- AlCr4CuTe8 (No. 216), +1.2% [110] uniaxial strain: PBE net magnetic moment 0.85 μB/atom
- Pb2Co2RuMn (No. 164), +0.75% [1-100] uniaxial strain: PBEsol net magnetic moment 0.93 μB/atom
- CdCl2-type NiCl2 (No. 166), (0001)-plane biaxial strain: -3%, cell clamped out of plane: PBE+D3(BJ) net magnetic moment 0.67 μB/atom
- TiMnO3 (No. 161): BLYP net magnetic moment 0.00 μB/atom
- Ru2ReSi (No. 225), fixed CrRu2Si cell: PBEsol net magnetic moment 0.21 μB/atom
- CsCl-type MnPt: r²SCAN (remark: not the ground state) net magnetic moment 2.33 μB/atom
- NiPdGe2Co4O8 (C2/m): PBE net magnetic moment 0.03 μB/atom
- VTaSe4 (P-6m2), -1% biaxial strain in the (0001) plane: r²SCAN net magnetic moment 0.16 μB/atom